Formula & System & Theory & Remark & Fermi level, counted upwards from the conduction band minimum, at which the ion takes two electrons and parts into a neutral O vacancy and a distant ion (charge +1) [eV] \\
\hline
Cl on O's site in amorphous In-Ga oxide (In:Ga = 3:1) & at an O site originally bonded to Ga at 1.84 Å, Ga at 1.98 Å, In at 2.24 Å, In at 2.43 Å & DFT-HSE06 & a learned potential made the glass; not checked against measurements; one site in one model; includes a lasting rearrangement of the glass & 0.99 \\
one F atom replacing one O atom in amorphous In-Ga-Zn oxide (In:Ga:Zn atomic ratio 1:4:1) & on a threefold-coordinated O site with Ga neighbors at 1.80, 1.81 and 2.03 Å in the pristine host & DFT-HSE06 & a learned potential made the glass; not checked against measurements; one site in one model & -0.14 \\
single F-for-O substitution in an amorphous InGaZnO$_{4}$ model obtained by cooling at 3 K ps⁻¹ & O site with d(O–Ga) = 1.84 Å and d(O–In) = 2.06, 2.12 Å in the defect-free cell & DFT-HSE06 & a learned potential made the glass; not checked against measurements; one site in one model & 0.65 \\
Cl_O in amorphous Ga-Zn oxide (Ga:Zn = 1:1) & on a threefold-coordinated O site with Ga (1.83, 1.88 Å) and Zn (1.99 Å) neighbors in the pristine host & HSE06 (relaxed in HSE06) & a learned potential made the glass; not checked against measurements; one site in one model; includes a lasting rearrangement of the glass & 0.41 \\
Cl_O in amorphous In-Zn oxide (In:Zn = 1:2) & O site originally coordinated by three Zn at 1.92, 1.99 and 2.08 Å and one In at 2.10 Å & DFT-HSE06 & a learned potential made the glass; not checked against measurements; one site in one model & 0.57 \\
F on O's site in amorphous Ga2O3 & at an O site originally bonded to Ga at 1.82 Å, Ga at 1.87 Å, Ga at 2.16 Å & HISS & a learned potential made the glass; not checked against measurements; one site in one model & -0.40 \\
F_O in amorphous In-Ga oxide (In:Ga = 1:5) & on a threefold-coordinated O site with Ga neighbors at 1.84, 1.84 and 1.92 Å in the pristine host & HISS & a learned potential made the glass; not checked against measurements; one site in one model; it settled at another place or with other bonds; includes a lasting rearrangement of the glass & 0.09 \\
Cl_O in amorphous In-Zn oxide (In:Zn = 2:1) & at an O site with original In–O bond lengths of 2.07, 2.15, 2.23 and 2.52 Å & DD-PBE0 & a learned potential made the glass; not checked against measurements; one site in one model; includes a lasting rearrangement of the glass & 0.39 \\
one Cl atom replacing one O atom in amorphous In-Ga-Zn oxide (In:Ga:Zn atomic ratio 2:1:1) & at an O site with original In–O bond lengths of 2.10, 2.17, 2.19 and 2.38 Å & DFT-HSE06 & a learned potential made the glass; not checked against measurements; one site in one model; may include the glass's own relaxation & 0.71 \\
one F atom replacing one O atom in amorphous In-Ga-Zn oxide (In:Ga:Zn atomic ratio 4:2:3) & on a threefold-coordinated O site with In neighbors at 2.05, 2.10 and 2.11 Å in the pristine host & HSE06 (relaxed in HSE06) & a learned potential made the glass; not checked against measurements; one site in one model & 0.48 \\
F on O's site in amorphous In-Ga-Zn oxide (In:Ga:Zn = 1:3:6) & at an O site originally bonded to Ga at 1.87 Å, Ga at 1.95 Å, Zn at 1.99 Å, Zn at 2.33 Å & DFT-r2SCAN & a learned potential made the glass; not checked against measurements; one site in one model & 0.62 \\
one F atom replacing one O atom in amorphous In-Ga-Zn oxide (In:Ga:Zn atomic ratio 3:1:1) & where the host O had one 2.07 Å bond to Zn and three bonds to In of 2.12, 2.16 and 2.22 Å & DD-PBE0 & a learned potential made the glass; not checked against measurements; one site in one model & 0.36 \\
F on O's site in amorphous In-Zn oxide (In:Zn = 1:3) & at an O site originally bonded to Zn at 1.92 Å, Zn at 1.96 Å, Zn at 1.99 Å, Zn at 2.02 Å & DD-PBE0 & a learned potential made the glass; not checked against measurements; one site in one model; includes a lasting rearrangement of the glass & 0.61 \\
Cl_O in amorphous In-Zn oxide (In:Zn = 1:5) & mean of the values at the individual sites & DD-PBE0 & a learned potential made the glass; not checked against measurements; the sites that gave a value needn't be typical; some of the neutral vacancies are shallow in r2SCAN, and may ionise in a larger cell & 0.56 \\
one F atom replacing one O atom in amorphous In-Ga-Zn oxide (In:Ga:Zn atomic ratio 5:1:6) & where the removed O had bonds to Zn (1.97 and 2.33 Å) and In (2.05 and 2.12 Å) & DFT-HSE06 & a learned potential made the glass; not checked against measurements; one site in one model; includes a lasting rearrangement of the glass & 0.41 \\
F on O's site in amorphous In-Ga-Zn oxide (In:Ga:Zn = 2:3:1) & at an O site originally bonded to Ga at 1.86 Å, Ga at 2.06 Å, In at 2.20 Å, In at 2.23 Å & DFT-HSE06 & a learned potential made the glass; not checked against measurements; one site in one model & 0.30 \\